Mo (110), bare, reaction [C4H9S]* + HfCl4 → Cl* + [C4H9S]HfCl3* at a full inhibitor layer of butanethiol (bound by BuSH → C4H9S* + ½ H2; 5.9 per nm²), less one molecule per cell,, 1.54 nm² cell by optB88-vdW//r2SCAN+rVV10 (remark: not checked against measurements; the top may be a constrained point on the way into the layer) -> ΔETS (vs. separated reactants) 1.19 eV
Ni(CO)4 adsorbed on α-cristobalite SiO2(101) with 4.9 × 10¹⁴ single silanols per cm², coverage 0.61 per nm², intact by RPBE-D3//r2SCAN+rVV10 (remark: the same calculation in r2SCAN+rVV10 missed its lab check) -> E_slab+ads − E_slab − E_ads,free -0.38 eV
BN* dissociation to B* and N* on the Si-terminated CoSi2(111) surface by optB88-vdW//rev-vdW-DF2 (remark: the same calculation in rev-vdW-DF2 missed its lab check; the saddle has no imaginary mode on a rigid slab) -> reaction barrier measured from the adsorbed reactant 1.95 eV
Ir [Fm-3m], N-O pair (interstitial N and O off-centre on a vacant Ir site), 108-site supercell, 2.27 Å apart, sharing no host neighbours, N beside 3 Ir, O beside 3 Ir by RPBE on rescaled r2SCAN geometries (remark: not checked against measurements; may include binding to the vacancy beside O; the interaction reaches far, so further shells and periodic images may matter) -> Eb (positive if bound) 0.774 eV
amorphous In-Ga-Zn-O (In:Ga:Zn = 2:1:3), O atom (bonded to 1 In and 3 Zn; 3.35 Å from the defect) at interstitial H (charge +1; as a hydroxyl; nearest metals Zn at 2.3 Å, Zn at 2.3 Å, Zn at 2.7 Å, Zn at 2.7 Å and Ga at 2.8 Å) by LAK on r2SCAN geometries (remark: such values missed their lab check; a learned potential made the glass) -> nuclear quadrupole coupling constant C_Q of ¹⁷O -2.76 MHz
hydroxylated monoclinic HfO2(-111) slab carrying 2.3 bridging and 2.3 terminal OH groups per square nanometer, band of the skeletal bend at C bonded to two C and N (mixed with the Hf-N stretch of NH bonded to C and Hf; skeletal bend at Hf bonded to N and six O; the 4th highest in wavenumber of 4 such; one mode per cell) at the reacting site after the step OH* + aniline → NHPh* + H2O, 1.3 nm² cell by DFT (PBEsol) (remark: such values missed their lab check in r2SCAN+rVV10; the product may have lower forms; less sure, as it couples to atoms that were held) -> band position (harmonic approximation) 331 1/cm
L12 ScIn3, r2SCAN structure by r2SCAN + spin-orbit coupling -> G/A (ballistic) across (001) 0.670 ×10¹⁵ S/m², G/A (ballistic) across (110) 0.666 ×10¹⁵ S/m², G/A (ballistic) across (111) 0.654 ×10¹⁵ S/m²
first transition state in the aqueous cleavage of the Si-O bond of Si(OH)2F-OSi(OH)3 (a cluster model of SiO2) by H2O2 (keeping its O-O bond), 3 further explicit waters, etchant at 1 mol/L, associative path; at this point: Si-O forms and H transfer by ωB97M-V/SMD//B3LYP-D4 -> Si-O Wiberg bond order (bond to the leaving group) 0.66, intrinsic atomic orbital partial charge on the central silicon atom 1.93 e, charge of the departing O atom in the intrinsic atomic orbital basis -1.02 e, WBI of the forming Si–O bond 0.36
amorphous In-Ga-Zn-O (In:Ga:Zn = 10:1:1), O atom (bonded to 2 In and 2 Ga at 1.93 to 2.22 Å), defect-free, quenched sample 3 by r2SCAN with semicore states (remark: such values missed their lab check; a learned potential made the glass; the sign means little, as η is near 1) -> nuclear quadrupole coupling constant C_Q of ¹⁷O 1.43 MHz
bare (0001)-oriented ruthenium surface, F atom (bonded to W; F-W 1.88 Å) of intact adsorbed WF6, coverage 0.99 per nm² by r2SCAN+rVV10 -> height above the topmost non-hydrogen atom of the adsorbate-free surface 4.0 angstrom
CCHCHCHCHC adsorbed on Si-terminated C54-TiSi2(111) by rev-vdW-DF2 -> net Bader charge of the adsorbate -3.52 e, ΔΦ_ads at an area of 1.36 nm² per adsorbate -0.31 eV, harmonic ν_max of the adsorbate 3075 1/cm
gaseous Al(EtCp), name: (ethylcyclopentadienyl)aluminium by binary-encounter-Bethe (BEB) theory on Hartree-Fock orbitals with an ωB97M-V threshold (remark: not checked against measurements) -> electron-impact ionisation rate coefficient for Maxwellian electrons at kT = 2 eV 1.3e-15 m³/s, electron-impact ionisation rate coefficient for Maxwellian electrons at kT = 3 eV 7.5e-15 m³/s, electron-impact ionisation rate coefficient for Maxwellian electrons at kT = 5 eV 3.7e-14 m³/s, electron-impact ionisation rate coefficient for Maxwellian electrons at kT = 10 eV 1.6e-13 m³/s
TiCl4 adsorbed on the clean Pd(111) surface, coverage 0.95 per nm², intact by rev-vdW-DF2 -> shortest bond from adsorbate Ti to surface Pd 2.29 angstrom
amorphous In-Ga-Zn-O (In:Ga:Zn = 1:1:4), O atom (bonded to 1 In and 3 Zn; 3.86 Å from the defect) at interstitial H (charge -1; as a hydroxyl; nearest metals Ga at 2.5 Å, In at 2.5 Å, In at 2.6 Å, In at 2.7 Å and Zn at 2.8 Å) by DFT (r2SCAN) (remark: not checked against measurements; a learned potential made the glass; it may ionize in a larger cell; metals trap two of the electrons, and in HSE06 such forms are almost never as stable as charge +1; includes a lasting rearrangement of the glass; without the cell's charged background, about 0.2 eV higher per unit of positive charge; with the core hole its sign may differ) -> O 1s binding energy shift in the initial-state approximation, relative to the O mean in the pristine film -0.03 eV, O 1s BE shift (initial state only, same atom, defective minus pristine) -0.03 eV
amorphous InGaZnO4 (cooled at 3 K/ps), O atom (bonded to 2 In and 2 Zn at 1.97 to 2.18 Å), defect-free, quenched sample 3 by DFT (r2SCAN) (remark: such values missed their lab check; a learned potential made the glass) -> nuclear quadrupole coupling constant C_Q of ¹⁷O -1.94 MHz, electric field gradient asymmetry parameter 0.39
GdScO3 (perovskite), stress-free, space group Pnma, pseudocubic axes a ≤ b ≤ c, single domain at 0 K and fixed strain by DFT (LDA) (remark: not checked against measurements) -> dielectric constant along a between fields of ±1 MV/cm 25.9, ΔPa at E = 1 MV/cm 2.20 μC/cm², energy-storage density W at E = 1 MV/cm (E ∥ a) 1.09 J/cm³